{"compound": "tetragonal ordered RbI0.8Br0.2", "space_group": "#139", "method": "r2SCAN+rVV10 shifted to the HSE06 gap", "long-wavelength limit of the optical refractive index n_∞": 1.68, "high-frequency dielectric constant": 2.82, "589 nm refractive index": 1.71, "static electronic birefringence": 0.000, "Δn(589 nm)": 0.000, "Abbe number": 29}
{"compound": "tetragonal Cd2GeSe4", "space_group": "#82", "method": "r2SCAN+rVV10 shifted to the HSE06 gap", "long-wavelength limit of the optical refractive index n_∞": 2.65, "high-frequency dielectric constant": 7.00, "589 nm refractive index": 3.00, "static electronic birefringence": 0.001, "Δn(589 nm)": 0.055, "direct optical absorption onset E_onset at 1 μm⁻¹ [eV]": 1.97}
{"compound": "orthorhombic Na2MoO2F4·H2O", "space_group": "#19", "method": "r2SCAN+rVV10 shifted to the HSE06 gap", "long-wavelength limit of the optical refractive index n_∞": 1.62, "high-frequency dielectric constant": 2.63, "589 nm refractive index": 1.65, "static electronic birefringence": 0.115, "Δn(589 nm)": 0.126, "Abbe number": 38}
{"compound": "monoclinic GaPbCl3", "space_group": "#12", "method": "r2SCAN shifted to the HSE06 gap + SOC", "long-wavelength limit of the optical refractive index n_∞": 2.11, "high-frequency dielectric constant": 4.47, "589 nm refractive index": 2.22, "static electronic birefringence": 0.039, "Δn(589 nm)": 0.057, "Abbe number": 14}
{"compound": "Ba4Sb2O9", "space_group": "P63/m", "method": "r2SCAN shifted to the HSE06 gap", "long-wavelength limit of the optical refractive index n_∞": 1.85, "high-frequency dielectric constant": 3.41, "589 nm refractive index": 1.87, "static electronic birefringence": 0.020, "Δn(589 nm)": 0.020, "Abbe number": 42}
{"compound": "rhombohedral Al2SrAs2O7", "space_group": "#155", "method": "r2SCAN shifted to the HSE06 gap", "long-wavelength limit of the optical refractive index n_∞": 1.72, "high-frequency dielectric constant": 2.96, "589 nm refractive index": 1.75, "static electronic birefringence": 0.079, "Δn(589 nm)": 0.087, "Abbe number": 39}
{"compound": "tetragonal LaPb2NaS4", "space_group": "#139", "method": "r2SCAN+rVV10 shifted to the HSE06 gap", "long-wavelength limit of the optical refractive index n_∞": 3.01, "high-frequency dielectric constant": 9.08, "589 nm refractive index": 3.60, "static electronic birefringence": 0.043, "Δn(589 nm)": 0.046, "direct optical absorption onset E_onset at 1 μm⁻¹ [eV]": 1.51}
{"compound": "Ba3Zr2S7", "space_group": "P42/mnm", "method": "r2SCAN+rVV10 shifted to the HSE06 gap", "long-wavelength limit of the optical refractive index n_∞": 2.62, "high-frequency dielectric constant": 6.85, "589 nm refractive index": 2.99, "static electronic birefringence": 0.018, "Δn(589 nm)": 0.048, "direct optical absorption onset E_onset at 1 μm⁻¹ [eV]": 1.79}